Calculated properties

According to DFT-LDA, the (001) surface of rock-salt GeC in Fm-3m (10.9 Å film) (remark: doubtful: it includes the strain energy of another functional's geometry) has a surface energy σ of 0.99 J/m².

According to r2SCAN meta-GGA, the SnGeSb2Te5(010) surface in Cm (slab thickness = 6.1 Å) (remark: doubtful: it includes the strain energy of another functional's geometry) has a surface energy σ of 0.12 J/m².